formula & space group & system & functional & remark & isotropic ²⁹Si hyperfine parameter A$_{iso}$ [MHz] & ²⁹Si anisotropic hyperfine parameter b (with A∥ = a + 2b) [MHz] \\
\hline
elemental silicon (Si) & - & ($\mathrm{Se_{Si}}$–$\mathrm{In_{Si}}$) defect complex, charge 0, spin 1/2, about C3v symmetry, nucleus: Si with 4 Si at 2.35 to 2.36 Å, 5.82 Å from the atom with the most spin, mean of 6 alike & PBEsol on HSE06 geometries & probably depends on the cell's size; the isotropic part lacks core polarization & -20.2 & -0.45 \\
4H-carborundum & P6$_3$mc & ($\mathrm{Si_{C}}$–$\mathrm{Al_{Si}}$) defect complex, 4H polytype, charge 0, spin 1/2, on the quasi-cubic site of C and the quasi-cubic site of Si, about C3v symmetry, nucleus: Si with 3 Si at 2.16 to 2.17 Å and 1 Al at 2.36 Å, part of the defect and with the most spin & DD-PBE0 on HSE06 geometries & the isotropic part lacks core polarization & -126 & -59.9 \\